| formula | space group | case | functional | remark | result |
|---|---|---|---|---|---|
| an O vacancy in amorphous In-W oxide (In:W = 14:1) | - | mean over 7 sites with 4 In around the O site | HSE06 | a learned potential made the glass; not checked against measurements; the RPA puts such levels lower in energy; single trapped electrons weren't searched, and may be lower in hybrids; some of its traps are shallow in r2SCAN, and may ionise in a larger cell; leaves out sites that trap nothing; at some sites another trap is over 1 eV lower | +2/0 transition level below the conduction band, with both charges kept at one site -0.23 eV |
| WO3 | P21/c | F on O's site, on the 4e site with 2 W neighbours at a mean 1.91 Å | HSE06 | a less sure level; the host's gap is unsure; this method missed its lab check | charge-state transition level (+/0) under the CBM 0.25 eV |
| interstitial O in loosely packed, low-density amorphous InGaZnO4 (5.53 g/cm³) | - | at a site where it rests at charge 0 as a peroxide ion, with O bonded to Ga at 1.87 Å, Zn at 1.95 Å, and O bonded to Zn at 1.96 Å, Zn at 2.19 Å | r²SCAN | a learned potential made the glass; not checked against measurements, and a related check on crystals missed; a single hole may be bound too weakly; one site in one model | charge-state transition level (-/2-) under the CBM 0.99 eV; charge-state transition level (-/2-) referenced to the VBM 0.51 eV |
| H interstitial in amorphous In-Sn-O (In:Sn = 9:1) | - | mean over samples | HSE06 (relaxed in HSE06) | a learned potential made the glass; not checked against measurements; the RPA puts such levels lower in energy | (+1/-1) transition level below the conduction band minimum (most stable site for each charge state, hydride only for charge -1) -1.43 eV |
| H interstitial in amorphous In-Si-O (In:Si = 5:1) | - | 155-atom sample no. 3 | HSE06 | a learned potential made the glass; not checked against measurements; the RPA puts such levels lower in energy | (+1/-1) transition level below the conduction band minimum (most stable site for each charge state, hydride only for charge -1) -0.78 eV; defect level +1/-1 below E_C (positive = below the CBM), with each charge state at its minimum-energy site -0.40 eV |
| H interstitial in amorphous In-Mg-O (In:Mg = 5:1) | - | 145-atom sample no. 3 | HSE06 (relaxed in HSE06) | a learned potential made the glass; not checked against measurements; the RPA puts such levels lower in energy | (+1/-1) transition level below the conduction band minimum (most stable site for each charge state, hydride only for charge -1) -1.29 eV; defect level +1/-1 below E_C (positive = below the CBM), with each charge state at its minimum-energy site -1.01 eV |
| O-site N in amorphous In-Zn mixed oxide ([In]:[Zn] = 5:1) | - | at an O site originally bonded to In at 2.05 Å, In at 2.09 Å, In at 2.09 Å | HSE06 (relaxed in HSE06) | a learned potential made the glass; not checked against measurements, and a related check on crystals missed; the RPA puts such levels lower in energy; one site in one model; may include the glass's own relaxation; includes a lasting rearrangement of the glass | charge-state transition level (+/-) under the CBM 0.37 eV |
| molybdenite (molybdenum(IV) sulfide) | P6_3/mmc, hexagonal | La_Mo | HSE06 | not converged with the cell's size; less sure for a partly filled d or f shell; not checked against measurements | charge-state transition level (-/2-) under the CBM 0.67 eV |